Calculated properties

r2SCAN+rVV10 on rescaled PBEsol geometries gives atomic C_ads on the (111) face of Co (cobalt) (No. 225) (unreconstructed, with the B step (close-packed, with a triangular microfacet), on the vicinal (332) surface with terraces 11.3 Å wide, one C per 7.3 Å of step, with C at the step, bonded to 1 Co of the terrace, 1 Co of the step's edge and 2 Co of the step's foot) (remark: not checked against measurements; a single point with large forces left, so relaxing it would change the energy) an energy relative to its best terrace site of -0.44 eV.